Calculated properties

CoTi6S2 (P-62m, no. 189) | DFT-r2SCAN | cell volume per atom: 14.4 Å³ per atom
YLaSeS (R3m, no. 160) | DFT-PBEsol | density of states within about 0.2 eV of the Fermi energy: 0.458 states/eV per atom | average band velocity magnitude at EF: 5.053 10⁵ m/s | Hill-averaged shear modulus GH: 40.56 GPa | modulus of elasticity (Hill average): 105.2 GPa | single-crystal elastic constant C11: 137.1 GPa | single-crystal elastic constant C12: 44.20 GPa
TlGdSe2 (11-20) (R-3m, no. 166), 6.2 Å film | DFT-PBEsol | max. atomic spin moment ms: 6.930 Bohr magnetons
Ga4Co5Fe (P4/mmm, no. 123) | PET-OMat-S (machine-learned potential) | B0: 172 GPa
SnSi8C (Cm, no. 8) | SCAN (remark: doubtful: it includes the strain energy of another functional's geometry) | ΔEf: 0.21 eV atom⁻¹
Au3Pt (C2/m, no. 12), neutral interstitial H, 32-atom cell, Pt-rich | DFT-HSE06 (remark: doubtful: it includes the strain energy of another functional's geometry) | defect formation enthalpy ΔHf: 0.47 eV
Mo4ZrY (F-43m, no. 216), neutral Mo vacancy, 24-atom cell, from the pure elements | DFT-HSE06 (remark: doubtful: it includes the strain energy of another functional's geometry) | defect formation enthalpy ΔHf: 3.41 eV
Y2PTe (11-20) (R-3m, no. 166), 4.1 Å film | r²SCAN+SOC | WF: 2.95 eV
Ga2AlAs2Sb (Pm), neutral As vacancy (site 2 of 4), 24-atom cell | WC | calculated energy of the lowest unoccupied state relative to the highest occupied state: 0.000 eV
monoclinic MoRb2O4, S replacing O (site 1 of 3), 1 in 16 | DFT-r2SCAN | calculated largest Eg near the Fermi energy: 3.689 eV | calculated energy of the lowest unoccupied state relative to the highest occupied state: 3.689 eV
A15 SnV3 | DFT-r2SCAN | density of states within about 0.4 eV of the Fermi energy: 1.275 states/eV per atom
AlMoHf6 (100) (I4/mmm, no. 139), 4.5 Å film | HSEsol | WF: 4.15 eV
ordered AgAl0.5Ga0.5S0.5Te1.5 (P1, no. 1) | DFT-HSE06 | calculated E_gap: 1.78 eV
Y2HfN3 (I4/mmm), (001) surface, 14.1 Å film | DFT-r2SCAN | average nearest-neighbor distance ⟨dNN⟩: 2.257 Å | film thickness (nucleus to nucleus): 11.74 Å | min. internuclear distance: 2.194 Å
Nb4Ga2AlScO16 (P1, no. 1) | TASK | calculated E_gap: 4.19 eV
Zr5S2 (001) (C2/c, no. 15), 12.7 Å film | DFT (LDA) (remark: doubtful: it includes the strain energy of another functional's geometry) | surface energy: 1.92 J m⁻²